Computed values

formula & symmetry & case & functional & result \\
\hline
CaB2HfO6 & R-3c & - & HSE06 hybrid DFT & frequency of the lowest Γ-point optical mode (negative values denote imaginary frequencies) 49.91 cm^-1 \\
orthorhombic Rb$_{2}$K$_{3}$AuO$_{2}$Te & Pmm2 & lattice parameters set to Rb$_{2}$K$_{3}$AgO$_{2}$Te values & DFT (PBEsol) & computed bandgap 1.3 eV \\
tetragonal rubidium zinc hydride (Rb$_{2}$ZnH$_{4}$) & I4/mmm & - & DFT-LDA & bulk elastic modulus 25 GPa \\
delafossite copper indium oxide & R$\bar{3}$m & +1% [0001] uniaxial strain, lateral dimensions fixed & GW (G0W0 from PBEsol) & computed bandgap 1.3 eV \\